Calculated properties

NaAgSe (Cmme) by r2SCAN (remark: doubtful: it relaxed to a cell whose proportions differ from the given one's by over 8%) -> transverse speed of sound in a polycrystal 1.163 km/s, elastic Debye temperature 130.4 K
Li2CdSiSe3Te (Cm) by PBEsol -> hole mass (harmonic mean over directions) 0.906 m_e, shear modulus (Hill average) 13.68 GPa, Young's modulus (Hill average) 36.35 GPa, highest zone-centre vibration of the computed cell 425.8 cm⁻¹, Poisson's ratio (Hill average) 0.329, longitudinal speed of sound in a polycrystal 3.516 km/s
rucklidgeite (PbBi₂Te₄) by MS-B86bl -> calculated smallest direct gap 0.623 eV
stannite-type Cu₂HgSiTe₄ by OFR2 -> volume 27.4 Å³/atom